bare a-InGaZnO₄, Cl atom (bonded to Al, and to Zn of the surface) of intact adsorbed AlMe2Cl, coverage 0.86 per nm²; HSE06 ΔSCF on r²SCAN+rVV10 geometries (remark: not checked against measurements; one small patch, and a learned potential made the glass; at best metastable, as a reacted form is lower); core-level Cl 2p3/2 binding-energy shift (relative to Cl bonded to Al in gaseous AlMe2Cl) -0.10 eV
the reaction CH3CHC(O)CHCHC* → CH2CHC(O)CHCHC* + H* on Rh(211); harmonic transition-state theory on r²SCAN+rVV10//rev-vdW-DF2 (remark: the same calculation in rev-vdW-DF2 missed its lab check on barriers; the slab's lower magnetic state isn't used); log10 kf(200 °C) in s⁻¹ 10.8; log10 kf(300 °C) in s⁻¹ 11.1; log10 kf(400 °C) in s⁻¹ 11.3; log10 of the reverse rate constant in s⁻¹ at 300 °C, per site at unit coverages 6.7
hexagonal HfPtAl [P-62m, No. 189], r2SCAN structure; PBEsol; ⟨vF⟩ 3.57 ×10⁵ m/s
the third transition state in the aqueous cleavage of the Si-H bond of SiF3-H by HF, 3 further explicit waters, etchant at 1 mol/L, associative path; at this point: Si-H breaks and H transfer; B3LYP-D4/C-PCM; Si–H_LG distance (LG: leaving group) 1.663 angstrom; imag. freq. (abs. value) 587 1/cm
hexagonal dinickel silicide, r2SCAN structure; HSE06 + Boltzmann transport with a constant mean free path (remark: the same calculation in r2SCAN missed its lab check; the lattice has imaginary phonons at 295 K in one or more functionals); ordinary Hall coefficient for B ∥ a and ωcτ ≪ 1 at 295 K (RH < 0 for electrons) 0.643 ×10⁻¹⁰ m³/C; ordinary weak-field Hall coefficient at 295 K with the field along the c axis (negative for electron-like carriers) 1.32 ×10⁻¹⁰ m³/C; ordinary Hall effect (OHE) coefficient averaged over orientations at 295 K (weak field, negative for electrons) 0.868 ×10⁻¹⁰ m³/C
Cu₂O(100) slab with 5.6 bridge-bonded OH per nm² (native Cu oxide model), reaction [C2H5O]* + Ru(EtCp)2 → EtCp* + [C2H5O]Ru(EtCp) (Ru(EtCp)2 = bis(ethylcyclopentadienyl)ruthenium) at a full inhibitor layer of ethanol (bound by EtOH + OH* → C2H5O* + H2O; 5.6 per nm²), less one molecule per cell,, 1.43 nm² cell; optB88-vdW//r²SCAN+rVV10 (remark: not checked against measurements; from a constrained structure, not a true saddle); saddle-point energy relative to the isolated reactants 3.90 eV; ΔE‡ (from the adsorbed state) 4.80 eV
adsorbate-free W(110) surface, ordered monolayer of the amine C4H11N (R-NH2 → RNH2*, R = butyl), 3.54 molecules per nm², 1 per cell; optB88-vdW on rev-vdW-DF2 geometries (remark: not checked against measurements); monolayer formation energy per molecule from the uncoated substrate and the vapor (negative values favorable) -1.58 eV
gas-phase reaction Ir(MeCp)(cod) + NH3 → Ir(NH2)(cod) + MeCpH, cod: 1,5-cyclooctadiene; transition-state theory on ωB97M-V (remark: not checked against measurements; the saddle lies below the separated products; a species has a lower, rearranged form; the barrier from the reactants' complex may be much higher); log10 of the rate per molecule in s⁻¹ at a co-reactant partial pressure of 100 Pa and 200 °C -16.5; log10 of the rate per molecule in s⁻¹ at a co-reactant partial pressure of 100 Pa and 300 °C -12.0; log10 of the rate per molecule in s⁻¹ at a co-reactant partial pressure of 100 Pa and 400 °C -9.9
gas-phase reaction SnH3 → SnH2 + H; PBE0-D3(BJ); ΔH_diss(298 K) of the bond 204.4 kJ mol⁻¹; reaction entropy change at 298 K, 1 bar 104 J/(mol K)
Ru(0001) (clean surface), tetrakis(dimethylamido)hafnium adsorbed on a full inhibitor layer of trimethoxy(propyl)silane (bound by Si(nPr)(OMe)3 → SiC6H15O3* + ½ H2; 1.9 per nm²), less one molecule per cell,, 1.57 nm² cell; transition-state theory on rev-vdW-DF2//r²SCAN+rVV10 (remark: not checked against measurements; with estimated vibrations); Arrhenius activation energy of molecular desorption at 250 °C 1.50 eV; log10 of the rate constant for non-dissociative desorption in s⁻¹ at 150 °C 5.6; log10 of the rate constant for non-dissociative desorption in s⁻¹ at 250 °C 9.1; log10 of the rate constant for non-dissociative desorption in s⁻¹ at 350 °C 11.4
amorphous SiO₂ with 4.1 OH per 100 Å² of surface, bis(cyclopentadienyl)cobalt adsorbed on a full inhibitor layer of acetic acid (bound by AcOH + OH* → C2H3O2* + H2O; 3.4 per nm²), 1.45 nm² cell; rev-vdW-DF2//r²SCAN+rVV10 (remark: not checked against measurements; one patch of a glass that a learned potential made; the slab has a lower form); molecular E_ads, negative for exothermic adsorption -0.54 eV
organosilicate glass (SiCOH) with CH3/Si = 1 (Si₂₂C₂₂O₃₃H₆₆ model), reaction Si-O + H2 → Si-H + H-O of one molecule with one Si-O bond, at one 1.63 Å bond picked as typical, with the attacked Si bonded to 3 O and 1 C, and the leaving O to 2 Si at an angle of 133° to the bond, in the product; r²SCAN+rVV10 (remark: the glass is a bond-switching model); Bader charge on the attacked Si atom 3.01 e; Bader charge q(O) of the leaving atom -1.46 e; net Bader charge on the reacting molecule's attacking H -0.66 e; net Bader charge on the transferring H 0.64 e
gaseous MoCl2(NH2)⁺, triplet, cation of: amidodichloromolybdenum; ωB97X-D3(BJ); centre-to-ligand Mo–Cl distance 2.176 angstrom; interatomic distance d(Mo-N) 1.848 angstrom; θ_Cl-Mo-Cl 114 deg; Cl–Mo–N angle 121 deg
cubic niobium [Im-3m, No. 229], migration of a substitutional Pt impurity atom into a neighboring V_Nb, 2.86 Å jump with fractional vector 0.5, 0.5, 0.5; r²SCAN (remark: not checked against measurements); forward hop barrier 1.43 eV
the reactant complex of the gas-phase ligand exchange SiBr4 + AlCl3 → SiBr3Cl + AlBrCl2, singlet; ωB97M-V//ωB97X-D3(BJ) (remark: not checked against measurements); enthalpy relative to the separated reactants at 298 K -33.6 kJ mol⁻¹
aqueous cleavage of the In-N bond of [In(OH)3-NH2]⁻ (a cluster model of InN in an alkali) by F⁻, 3 further explicit waters, etchant at 1 mol/L, a path on which the metal first binds the new group; ωB97M-V/SMD//B3LYP-D4 (remark: this method missed its lab check; continuum solvation is poor at so high a charge; the metal has fewer neighbors than in many solids, so may react far more easily than its film; the metal may hold too few waters; ωB97M-V's barriers on metals are below measured ones); gas-phase electronic energy component of the Gibbs free energy of activation at 25 °C 11.7 kJ mol⁻¹; implicit solvation term in ΔG‡ (25 °C) 15.9 kJ mol⁻¹; zero-point component ΔE_ZPE of the Gibbs activation energy at 25 °C -2.0 kJ mol⁻¹; thermal enthalpy correction to ΔG‡ (excluding ZPE) at 25 °C -1.2 kJ mol⁻¹; entropy correction (-TΔS) to the Gibbs activation energy at 25 °C 2.3 kJ mol⁻¹
an N dangling bond (backed by three Ga) with added H near the interface of Al2O3 on GaN(0001), 1.3 Å into the GaN from interface 2, the N face, (000-1), of GaN against Al2O3; HISS (remark: one site in one model; a lower structure may be missing; not checked against measurements); E_bind of H (isolated-atom reference, positive = stable against loss of the atom), same charge 0 with and without the atom 4.87 eV; hydrogen binding energy referenced to the free atom (Fermi energy at the GaN valence-band maximum, positive if favourable) 4.87 eV; energy gain on capture of a neutral H atom from vacuum (Fermi level at the centre of the GaN gap, positive if exothermic) 4.77 eV; H binding energy Eb (free-atom reference, positive if bound, EF at the GaN CBM) 2.74 eV
c-silicon, Au at a substitutional site (Au_Si), charge -1; r²SCAN (remark: rough, as its electronic state depends on the k-points); Au off-centering distance d_off 0.04 angstrom
gas-phase dissociative ionization e⁻ + PhNO2 → C6H4NO2 (SMILES O=[N+]([O-])c1[c]cccc1) + H⁺ + 2 e⁻, parent molecule: nitrobenzene; CCSD(T)//ωB97X-D3(BJ); reaction threshold energy from thermochemistry at 0 K 18.52 eV
polar orthorhombic HfO₂ (S.G. 29, Pca21), 3.12% O site vacancies, uncompensated, stress-free, Hf32O62 cell, uniform polarization reversal with oxygen crossing the cation planes, through Pbcm; HSE06 on r²SCAN+rVV10 geometries (remark: not checked against measurements); polarization reversal barrier 181.4 meV per formula unit
cubic carbon [Fd-3m, No. 227], C-site Sn at the (111) ISF, charge 0; HSE06 on r²SCAN geometries (VASP) (remark: not checked against measurements); segregation energy at the site closest to the fault plane (negative = bound) -0.833 eV
macedonite (lead titanate), substitutional Ni on the Pb site (Ni_Pb); HSE06; nearest-neighbour Ni–O distance, charge state -2 1.99 angstrom; nickel displacement from the lattice site in the -2 charge state 1.50 angstrom
amorphous form of In₂O₃, O atom (bonded to 3 In; 2.41 Å from the defect) at an O vacancy (charge +2; the missing O was bonded to 4 In; nearest metals In at 2.1 Å, In at 2.2 Å, In at 2.3 Å, In at 2.7 Å and In at 3.5 Å); HSE06 on r²SCAN geometries (remark: such values missed their lab check; a learned potential made the glass; the structure isn't a minimum in HSE06; includes a lasting rearrangement of the glass); ¹⁷O QCC (C_Q) 5.28 MHz
the gas-phase dissociative electron attachment e⁻ + GeH3Me → GeH3 + CH3⁻; ωB97M-V//ωB97X-D3(BJ) (remark: not checked against measurements); reaction threshold energy from thermochemistry at 0 K 3.25 eV